Computed values

ordered In₀.₂₅Ga₀.₂₅Al₀.₅P (space group No. 160) by HSE06+D3(BJ) → calculated band gap 1.95 eV
B3N2P (space group Imm2) by HSE06@PBE → calculated band gap 1.44 eV
PbBr2 (space group Cmce), sheet, 3 layers by HSE06@PBE → calculated band gap 3.37 eV [measured: bulk PbBr2 (Pnma): band gap 4.23 eV (from exciton spectrum)]
BaCdPF (space group No. 129), (1 0 0) face, 8.6 Å thick film by PBEsol → calculated band gap 1.16 eV